Simulation summary

We ran HSE06 on near-interface oxygen vacancy in a-ZrO2/a-Al2O3 (within a-ZrO2, 4.1 Å beyond interface 2, first shell of 3 Zr) (remark: one site in one model; shallow levels aren't counted; a lower structure may be missing) and found that its stable charge with the Fermi level at the VBM of amorphous ZrO2 is 2 e and its stable charge with the Fermi level at the CBM of amorphous ZrO2 is 0.00 e. We ran HSE06 on near-interface oxygen vacancy in a-ZrO2/a-SiO2 (within a-ZrO2, 2.7 Å beyond interface 1, first shell of 3 Zr) (remark: one site in one model; shallow levels aren't counted; includes a wider rearrangement of the stack; a lower structure may be missing) and found that its stable charge with the Fermi level at the VBM of amorphous ZrO2 is 2 e and its stable charge with the Fermi level at the CBM of amorphous ZrO2 is 0.00 e.